{"compound": "ScMoO4Cl", "space_group": "P4/nmm", "method": "DFT (r2SCAN)", "hole effective mass in the ab plane [m0]": 3.5, "hole effective mass along [001] [m0]": 1.9}
{"compound": "CsPmMgTe3", "space_group": "P2_1/m", "method": "r2SCAN+rVV10", "mh* along b [m0]": 0.53, "hole mass 20° off the bc-plane normal [m0]": 0.92, "mh* (20° from c) [m0]": 3.1}
{"compound": "CuH8C10O4F6", "space_group": "P-1", "method": "r2SCAN+rVV10", "effective mass of holes in a direction inclined at 18° to [1−11] [m0]": 28, "effective mass of holes in a direction inclined at 16° to [111] [m0]": 38}
{"compound": "Co2Sn3S3", "space_group": "R-3", "method": "DFT (r2SCAN)", "hole effective mass in the ab plane [m0]": 0.32, "hole effective mass along [001] [m0]": 0.26}
{"compound": "RaThP2", "space_group": "R-3m", "method": "r2SCAN+rVV10", "hole effective mass in the ab plane [m0]": 0.61, "hole effective mass along [001] [m0]": 0.78}
{"compound": "K3Nd2AcTe6", "space_group": "C2/m", "method": "r2SCAN+rVV10", "m*h,a [m0]": 0.50, "mh* along b [m0]": 0.50, "hole effective mass perpendicular to the ab plane [m0]": 2.1}
{"compound": "C6H2N10O10", "space_group": "P2_1/c", "method": "r2SCAN+rVV10", "hole mass 6° off the bc-plane normal [m0]": 14}
{"compound": "Rb3CuTe2", "space_group": "R-3c", "method": "r2SCAN+rVV10", "hole effective mass in the ab plane [m0]": 26, "hole effective mass along [001] [m0]": 5.0}
{"compound": "K2Tl3PuO6", "space_group": "C2/m", "method": "DFT (r2SCAN)", "mh* along b [m0]": 0.86, "effective mass of holes in a direction inclined at 17° to [101] [m0]": 1.2, "effective mass of holes in a direction inclined at 15° to [10−1] [m0]": 1.6}
{"compound": "MgInVS4", "space_group": "Imma", "method": "DFT (r2SCAN)", "m*h,a [m0]": 1.7, "mh* along b [m0]": 3.7, "hole effective mass along [001] [m0]": 5.6}
{"compound": "CsAlTe2", "space_group": "C2/c", "method": "r2SCAN+rVV10", "hole effective mass at 3° from the a axis [m0]": 0.73, "m* of holes at 3° from the normal to (001) [m0]": 0.88, "mh* along b [m0]": 3.6}
{"compound": "RaCuSi2O6", "space_group": "I4/mmm", "method": "DFT (r2SCAN)", "hole effective mass in the ab plane [m0]": 12}
{"compound": "BaGeSe3", "space_group": "C2/m", "method": "r2SCAN+rVV10", "effective mass of holes in a direction inclined at 11° to [10−1] [m0]": 0.37, "mh* along b [m0]": 1.6, "effective mass of holes in a direction inclined at 30° to [101] [m0]": 5.3}
{"compound": "Cs2PbCd2Te4", "space_group": "C2/m", "method": "r2SCAN+rVV10", "mh* along b [m0]": 0.47, "hole effective mass along [001] [m0]": 1.1, "mh* normal to the bc plane [m0]": 20}
{"compound": "Y2O2Se", "space_group": "I4/mmm", "method": "DFT (r2SCAN)", "hole effective mass in the ab plane [m0]": 0.45, "hole effective mass along [001] [m0]": 3.8}
{"compound": "C12H12B2N4", "space_group": "P2_1/c", "method": "r2SCAN+rVV10", "hole mass 4° off the bc-plane normal [m0]": 6.5, "mh* (4° from c) [m0]": 30}
{"compound": "Ag2Cr3TaS8", "space_group": "P2/m", "method": "DFT (r2SCAN)", "hole mass 17° off the bc-plane normal [m0]": 0.34, "mh* (17° from c) [m0]": 1.1, "mh* along b [m0]": 2.9}
{"compound": "C10H6Br2O2S3", "space_group": "P-1", "method": "r2SCAN+rVV10", "hole effective mass at 18° from the a axis [m0]": 6.8, "mh* (17° from c) [m0]": 8.1, "hole effective mass at 6° from the normal to the ac plane [m0]": 23}
{"compound": "Mg2TaPt3Sb3", "space_group": "Cc", "method": "DFT (r2SCAN)", "mh* (2° from c) [m0]": 0.23, "mh* along b [m0]": 0.60, "hole mass 2° off the bc-plane normal [m0]": 1.2}
{"compound": "Hf3Pt4Bi2Sb2", "space_group": "I-42m", "method": "DFT (r2SCAN)", "hole effective mass in the ab plane [m0]": 0.26}
{"compound": "Cs3Ba2NpO6", "space_group": "C2/m", "method": "DFT (r2SCAN)", "mh* along [101] [m0]": 12, "effective mass of holes in a direction inclined at 4° to [10−1] [m0]": 34}
{"compound": "PrYCl3", "space_group": "C2/m", "method": "r2SCAN+rVV10", "mh* along b [m0]": 1.3, "m*h,a [m0]": 1.8, "hole effective mass perpendicular to the ab plane [m0]": 43}
{"compound": "Cs3PbPu2O9", "space_group": "Cm", "method": "DFT (r2SCAN)", "mh* (3° from c) [m0]": 4.1, "mh* along b [m0]": 8.7}
{"compound": "Na3Ac2USe6", "space_group": "C2/m", "method": "r2SCAN+rVV10", "mh* along b [m0]": 0.34, "m* of holes at 20° from the normal to (001) [m0]": 42}
{"compound": "Rb2NiP2", "space_group": "Cmcm", "method": "r2SCAN+rVV10", "hole effective mass along [001] [m0]": 0.52, "m*h,a [m0]": 43}
{"compound": "Ag2HgGeF8", "space_group": "P2/m", "method": "DFT (r2SCAN)", "mh* along b [m0]": 8.6, "mh* along [101] [m0]": 10}
{"compound": "K2CrHf2Se6", "space_group": "C2/m", "method": "r2SCAN+rVV10", "mh* along b [m0]": 2.4, "m*h,a [m0]": 3.0}
{"compound": "Rb2Li3Br5", "space_group": "C2/m", "method": "r2SCAN+rVV10", "mh* (5° from c) [m0]": 0.83, "hole mass 5° off the bc-plane normal [m0]": 5.0, "mh* along b [m0]": 5.9}
{"compound": "AcScO3", "space_group": "Imma", "method": "DFT (r2SCAN)", "m*h,a [m0]": 0.87, "hole effective mass along [001] [m0]": 2.0, "mh* along b [m0]": 2.8}
{"compound": "La3WO6(BO3)", "space_group": "P6_3", "method": "DFT (r2SCAN)", "hole effective mass in the ab plane [m0]": 17, "hole effective mass along [001] [m0]": 4.9}
{"compound": "A-type praseodymium(III) oxide", "space_group": "P-3m1", "method": "DFT (r2SCAN)", "hole effective mass in the ab plane [m0]": 2.9, "hole effective mass along [001] [m0]": 1.4}
{"compound": "Cu5Sc5O13", "space_group": "P1", "method": "DFT (r2SCAN)", "effective mass of holes in a direction inclined at 20° to [111] [m0]": 2.0, "effective mass of holes in a direction inclined at 17° to [10−1] [m0]": 3.6, "effective mass of holes in a direction inclined at 21° to [1−11] [m0]": 5.3}